Task: estimate the LDA result for SrPbCu₄O₆ (No. 12) (remark: doubtful: the cell and its end members may not have kept one structure).
Answer: enthalpy of mixing ΔH_mix from the Cmmm end members SrCu₂O₃ and PbCu₂O₃ -3.898 meV per atom